Within LDA, a neutral vacant O site (VO) (next to 1 Mg and 2 Mo) in Mo3Mg2O8 (space group P6_3mc) (26 atoms per supercell) (remark: doubtful: the average over energy may be far from the value at the Fermi level itself, and can even change the other way) is found to have a DOS near E_F (about ±0.4 eV) of 0.191 states/eV per atom.
A neutral B interstitial in α-Ti (space group P63/mmc) (36-atom cell) was studied in PBE, where its DOS near E_F (about ±0.4 eV) equals 1.202 states/eV per atom.
Within PBEsol, Se on the S site (SeS) in a sheet of TaS2 (1/24 substitution) is found to have a DOS near E_F (about ±0.4 eV) of 0.441 states/eV per atom.
PtNiCo4Fe6 (space group C2/m) was studied in PBE, where its DOS near E_F (about ±0.4 eV) equals 0.916 states/eV per atom, its spin polarisation of the electronic states near the Fermi level equals -59.25 % and its maximum atom-resolved spin moment equals 2.717 μ_B.